First-principles data

[PET-OMat-S (machine-learned potential)] NiSi₂ (space group Fm-3m): softest optical mode frequency at q = 0 (negative if unstable) = 293.1 cm⁻¹
[PBEsol] CaAl₂SnO₆ (space group R-3), at 3 GPa: softest optical mode frequency at q = 0 (negative if unstable) = 156.5 cm⁻¹, mean clamped-ion dielectric constant = 3.216, static refractive index n(0) averaged over directions = 1.793, Δn (ne − no) = -0.113
[PET-MAD-S 1.6 (machine-learned potential)] NbMoN2 (space group P-6m2): softest optical mode frequency at q = 0 (negative if unstable) = 143.7 cm⁻¹
[LDA] ordered Ge₀.₂₅Si₀.₇₅ (space group R3m), +2% (0001) biaxial strain: softest optical mode frequency at q = 0 (negative if unstable) = 94.80 cm⁻¹